Calculated properties

the gas-phase dissociative ionization e⁻ + NbCl5(thf) → NbCl4(thf) + Cl⁺ + 2 e⁻, thf: tetrahydrofuran | B2GP-PLYP-D3(BJ)//ωB97X-D3(BJ) (remark: not checked against measurements) | thermochemical threshold energy at 0 K: 15.91 eV
gas-phase dissociative ionization e⁻ + PtCl2(PMe3) → PtCl(PMe3) + Cl⁺ + 2 e⁻ | PBE0-D3(BJ)//ωB97X-D3(BJ) (remark: not checked against measurements; includes a large, rough spin-orbit shift) | thermochemical threshold energy at 0 K: 16.44 eV
gas-phase dissociative electron attachment e⁻ + MnCpF → MnCp⁻ + F | CCSD(T)//ωB97X-D3(BJ) (remark: not checked against measurements) | thermochemical threshold energy at 0 K: 4.84 eV
the gas-phase dissociative ionization e⁻ + Pd(NH2)(acac) → Pd(acac) + NH2⁺ + 2 e⁻, acac: acetylacetonato | PBE0-D3(BJ)//ωB97X-D3(BJ) (remark: not checked against measurements) | thermochemical threshold energy at 0 K: 13.24 eV
gas-phase dissociative ionization e⁻ + SiH2(NMe2)2 → SiH2(NMe2) + NMe2⁺ (rearranged) + 2 e⁻ | PBE0-D3(BJ)//ωB97X-D3(BJ) (remark: not checked against measurements) | thermochemical threshold energy at 0 K: 9.63 eV
gas-phase dissociative ionization e⁻ + LaH(NEtMe)2 → LaH(NEtMe)⁺ (rearranged) + NEtMe + 2 e⁻ | r2SCAN-D4//ωB97X-D3(BJ) (remark: not checked against measurements) | thermochemical threshold energy at 0 K: 8.27 eV
electron-induced dipolar dissociation of gaseous B(NCO)3 into B(NCO)2⁺ and NCO⁻ | CCSD(T)//ωB97X-D3(BJ) (remark: not checked against measurements) | thermochemical threshold energy at 0 K: 8.75 eV
gas-phase ion-pair formation e⁻ + AlMe2(StBu) → AlMe2⁺ + StBu⁻ + e⁻ | CCSD(T)//ωB97X-D3(BJ) (remark: not checked against measurements) | thermochemical threshold energy at 0 K: 8.12 eV
gas-phase dissociative electron attachment e⁻ + Y(iPr)Cl2 → Y(iPr)Cl⁻ (rearranged) + Cl | PBE0-D3(BJ)//ωB97X-D3(BJ) (remark: not checked against measurements) | thermochemical threshold energy at 0 K: 4.42 eV
the gas-phase dissociative electron attachment e⁻ + BCl(NMe2)2 → B(NMe2)2⁻ + Cl | CCSD(T)//ωB97X-D3(BJ) (remark: not checked against measurements) | thermochemical threshold energy at 0 K: 5.20 eV
gas-phase dissociative electron attachment e⁻ + AlF3(PMe3) → AlF2(PMe3)⁻ (as loosely held pieces) + F | CCSD(T)//ωB97X-D3(BJ) (remark: not checked against measurements) | thermochemical threshold energy at 0 K: 5.89 eV
the gas-phase dissociative electron attachment e⁻ + SnMe2(OMe)2 → SnMe2(OMe) + OCH3⁻ | CCSD(T)//ωB97X-D3(BJ) (remark: not checked against measurements) | thermochemical threshold energy at 0 K: 2.06 eV
electron-attachment-induced fragmentation of an isolated Fe(OAc)3 molecule into isomerized Fe(OAc)2⁻ and OAc | B2GP-PLYP-D3(BJ)//ωB97X-D3(BJ) (remark: not checked against measurements; spin-contaminated) | thermochemical threshold energy at 0 K: 2.06 eV
gas-phase dissociative electron attachment e⁻ + Ni(OH)(hfac) → Ni(OH)⁻ + hfac, hfac: hexafluoroacetylacetonato | ωB97M-V//ωB97X-D3(BJ) (remark: not checked against measurements; a ground state's spin is unsure) | thermochemical threshold energy at 0 K: 3.35 eV
gas-phase dissociative ionization e⁻ + AlCl2(NMe2) → AlCl2 + NMe2⁺ (rearranged) + 2 e⁻ | B2GP-PLYP-D3(BJ)//ωB97X-D3(BJ) (remark: not checked against measurements) | thermochemical threshold energy at 0 K: 9.74 eV
gas-phase dissociative ionization e⁻ + MnCp(CO)2(PF3) → MnCp(CO)(PF3)⁺ + CO + 2 e⁻ | ωB97M-V//ωB97X-D3(BJ) (remark: not checked against measurements; far from the other functionals; the double hybrid and the other functionals disagree; a ground state's spin is unsure) | thermochemical threshold energy at 0 K: 8.50 eV